First-principles data

Compound & Symmetry & Case & Theory & Result & experimental value \\
\hline
ZrW$_{3}$S$_{5}$Te$_{3}$ & P3m1 & - & r2SCAN+D3(BJ) & density 7.738 g/cc; average nearest-neighbour interatomic distance 2.534 Å; a-axis lattice constant 3.346 Å; unit cell dimension c 26.24 Å; mean bond length between the W site and its 6 nearest neighbours 2.529 Å & - \\
TiSn$_{2}$S$_{4}$Se$_{2}$ & Cm & - & HSE06+D3 & density 4.477 g/cc; average nearest-neighbour interatomic distance 2.514 Å; a-axis lattice constant 13.88 Å; cell parameter along the b axis 3.622 Å; unit cell dimension c 8.819 Å; ∠(a, c) of the conventional cell 107.0 degrees & - \\
KAsF$_{4}$ & Pmn2$_{1}$ & - & GGA-PBEsol & density 3.618 g/cc; average nearest-neighbour interatomic distance 2.119 Å; a-axis lattice constant 3.674 Å; cell parameter along the b axis 6.126 Å; unit cell dimension c 7.750 Å; mean bond length between the K site and its 9 nearest neighbours 2.749 Å & - \\
lutetium(III) fluoride & Pm$\bar{3}$m & - & GGA-PBEsol & density 4.960 g/cc; average nearest-neighbour interatomic distance 2.133 Å; a-axis lattice constant 4.266 Å; mean bond length between the Lu site and its 6 nearest neighbours 2.133 Å & LuF3 (orthorhombic, Pnma): density 8.3 g/cm³ (298 K) \\
CaCoRuGe$_{2}$ & C2 & - & r²SCAN & density 6.715 g/cc; average nearest-neighbour interatomic distance 2.506 Å; a-axis lattice constant 5.806 Å; cell parameter along the b axis 17.36 Å; unit cell dimension c 5.852 Å; ∠(a, c) of the conventional cell 119.7 degrees & - \\
MnAg$_{6}$Pt$_{2}$ & Immm & spins alternating (001) planes & GGA-PBEsol & density 12.68 g/cc; average nearest-neighbour interatomic distance 2.740 Å & - \\
HfTa$_{3}$C$_{3}$Si & R3m & - & r²SCAN & density 12.65 g/cc; average nearest-neighbour interatomic distance 2.274 Å; a-axis lattice constant 3.159 Å; unit cell dimension c 35.79 Å; mean bond length between the Hf site and its 6 nearest neighbours 2.293 Å & - \\
BaMgTe2 & P4/mmm & - & r²SCAN & density 4.710 g/cc; average nearest-neighbour interatomic distance 3.323 Å; a-axis lattice constant 4.702 Å; unit cell dimension c 6.646 Å; mean bond length between the Mg site and its 6 nearest neighbours 3.324 Å & - \\